formula & space group & theory & result \\
\hline
AlPd4Mn3 & #139 & r2SCAN & plasma energy ħω_p 4.01 eV; root-mean-square Fermi velocity 5.50 ×10⁵ m/s; ρ·λ 18.0 ×10⁻¹⁶ Ω m²; lowest free-carrier plasma energy 3.88 eV; maximum plasma energy ħω_p 4.07 eV; best-axis ρλ 17.6 ×10⁻¹⁶ Ω m² \\
AgRhCa2 & #225 & r2SCAN & plasma energy ħω_p 3.55 eV; root-mean-square Fermi velocity 6.13 ×10⁵ m/s; ρ·λ 25.1 ×10⁻¹⁶ Ω m² \\
RhY3Se2 & #71 & r2SCAN & plasma energy ħω_p 2.46 eV; root-mean-square Fermi velocity 3.33 ×10⁵ m/s; ρ·λ 29.9 ×10⁻¹⁶ Ω m²; lowest free-carrier plasma energy 1.99 eV; maximum plasma energy ħω_p 3.10 eV; best-axis ρλ 21.8 ×10⁻¹⁶ Ω m² \\
CuIr2Ni & #99 & r2SCAN & plasma energy ħω_p 4.85 eV; root-mean-square Fermi velocity 3.55 ×10⁵ m/s; ρ·λ 8.66 ×10⁻¹⁶ Ω m²; lowest free-carrier plasma energy 4.55 eV; maximum plasma energy ħω_p 4.99 eV; best-axis ρλ 7.85 ×10⁻¹⁶ Ω m² \\
AlTiAu2 & #123 & r2SCAN & plasma energy ħω_p 5.82 eV; root-mean-square Fermi velocity 6.80 ×10⁵ m/s; ρ·λ 10.4 ×10⁻¹⁶ Ω m²; lowest free-carrier plasma energy 4.89 eV; maximum plasma energy ħω_p 6.24 eV; best-axis ρλ 9.51 ×10⁻¹⁶ Ω m² \\
Bi4In3Ba & #12 & r2SCAN+rVV10 & plasma energy ħω_p 4.12 eV; root-mean-square Fermi velocity 7.08 ×10⁵ m/s; ρ·λ 21.9 ×10⁻¹⁶ Ω m²; lowest free-carrier plasma energy 3.27 eV; maximum plasma energy ħω_p 4.85 eV; best-axis ρλ 16.7 ×10⁻¹⁶ Ω m² \\
Ta2FeS4 & #164 & r2SCAN+rVV10 & plasma energy ħω_p 2.47 eV; root-mean-square Fermi velocity 3.63 ×10⁵ m/s; ρ·λ 30.3 ×10⁻¹⁶ Ω m²; lowest free-carrier plasma energy 0.28 eV; maximum plasma energy ħω_p 3.02 eV; best-axis ρλ 20.3 ×10⁻¹⁶ Ω m² \\
Ga2RuSc & #225 & r2SCAN & plasma energy ħω_p 5.13 eV; root-mean-square Fermi velocity 6.18 ×10⁵ m/s; ρ·λ 11.9 ×10⁻¹⁶ Ω m² \\
SnIn3 & #71 & r2SCAN & plasma energy ħω_p 9.16 eV; root-mean-square Fermi velocity 13.5 ×10⁵ m/s; ρ·λ 8.35 ×10⁻¹⁶ Ω m²; lowest free-carrier plasma energy 7.93 eV; maximum plasma energy ħω_p 10.15 eV; best-axis ρλ 7.00 ×10⁻¹⁶ Ω m² \\
MgSc3O & #8 & r2SCAN & plasma energy ħω_p 1.68 eV; root-mean-square Fermi velocity 1.84 ×10⁵ m/s; ρ·λ 34.1 ×10⁻¹⁶ Ω m²; lowest free-carrier plasma energy 1.41 eV; maximum plasma energy ħω_p 2.03 eV; best-axis ρλ 24.6 ×10⁻¹⁶ Ω m² \\
Zn2CuZr3 & #123 & r2SCAN & plasma energy ħω_p 3.22 eV; root-mean-square Fermi velocity 2.78 ×10⁵ m/s; ρ·λ 14.9 ×10⁻¹⁶ Ω m²; lowest free-carrier plasma energy 3.19 eV; maximum plasma energy ħω_p 3.23 eV; best-axis ρλ 13.9 ×10⁻¹⁶ Ω m² \\
Y2La2S3 & #12 & r2SCAN+rVV10 & plasma energy ħω_p 2.89 eV; root-mean-square Fermi velocity 3.93 ×10⁵ m/s; ρ·λ 24.7 ×10⁻¹⁶ Ω m²; lowest free-carrier plasma energy 2.28 eV; maximum plasma energy ħω_p 3.38 eV; best-axis ρλ 18.7 ×10⁻¹⁶ Ω m² \\